DFT results

F4NaSc [R-3m], +2.4% strain applied along the [0001] axis by HSEsol => calculated direct band gap 8.520 eV
InScSe3 [R-3c] by GGA-PBE => calculated direct band gap 1.062 eV